With LDA on r2SCAN+rVV10 geometries, we obtain for a free-standing (001) film of 6 cation layers cut from polar orthorhombic (Pca21) ZrO2 (polar axis c, 1×2 cell, with 3 × (F⁻ added on the positive face and O replaced by F on the negative face) per 53 Å² cell) (remark: not checked against measurements; includes the effect of the field from its faces' net charge; it may have no barrier to the lower form; rough, as the bare film leaves this phase; only metastable) an energy change from the bare film (per pair of charges put on the faces, taking up HF and giving off H2O, negative if favorable) of -2.541 eV.
With r2SCAN+rVV10, we obtain for a free-standing (011) film of 12 cation layers cut from polar orthorhombic (Pca21) HfO2 (polar axis c, 1×2 cell, with 1 × (O²⁻ added on the positive face and O²⁻ taken off on the negative face) per 74 Å² cell) (remark: not checked against measurements; the bare film is only metastable) an energy change from the bare film (per pair of charges put on the faces, negative if favorable) of -3.017 eV and a change in ionisation energy from the bare film (from the bulk band edge, mean of both faces) of 0.02 eV.
With HSE06 on r2SCAN+rVV10 geometries, we obtain for a free-standing (001) film of 6 cation layers cut from polar orthorhombic (Pca21) Hf0.5Zr0.5O2 (polar axis c, Hf and Zr in alternate planes, with 1 × (NH2⁻ added on the positive face and H⁺ added on the negative face) per 26 Å² cell) (remark: not checked against measurements; rough, as the bare film leaves this phase) an energy change from the bare film (per pair of charges put on the faces, taking up NH3, negative if favorable) of 0.199 eV.